Calculated properties

| crystal | functional | result |
|---|---|---|
| gas-phase reaction Ti(N(CH3)2)4 + SiH2Cl2 → TiH(N(CH3)2)3 + SiHCl2N(CH3)2 | ωB97X-D3(BJ) | TS entropy at 298 K and 1 bar relative to separated reactants (singlet pathway, step 1 of 2) -223.5 J/(mol K); ZPE correction to the TS enthalpy relative to the isolated reactants (singlet surface, step 1 of 2) 16.5 kJ/mol |
| gas-phase reaction Mo(CH2CHCH2)4 + HCl → Mo(CH2CHCH2)3Cl + CH3CHCH2 | ωB97X-D3(BJ) | TS entropy at 298 K and 1 bar relative to separated reactants (singlet pathway, step 2 of 2) -119.9 J/(mol K); ZPE correction to the TS enthalpy relative to the isolated reactants (singlet surface, step 2 of 2) 9.4 kJ/mol |
| gas-phase ligand exchange CpMo(CO)2(allyl) + AlH(CH3)2 → CpMo(CO)2H + Al(CH2CHCH2)(CH3)2 | ωB97X-D3(BJ) | TS entropy at 298 K and 1 bar relative to separated reactants (singlet pathway, step 2 of 2) -178.4 J/(mol K); ZPE correction to the TS enthalpy relative to the isolated reactants (singlet surface, step 2 of 2) 3.6 kJ/mol |
| gas-phase oxidative-addition pathway from RhCl(CO) + SiHCl3 to RhH(SiCl3)Cl(CO) | ωB97X-D3(BJ) | TS entropy for step 2 of 2 at 298 K and 1 bar relative to the separated reactants, triplet path -144.3 J/(mol K); ZPE(TS) − ZPE(reactants), triplet path, step 2 of 2, reactants at infinite separation -7.1 kJ/mol |